Calculated properties

crystal	symmetry	case	functional	electron affinity (EA) [eV]
TlCdSbBr6	P312	(11-20) surface, 10.7 Å film	r2SCAN+rVV10	3.93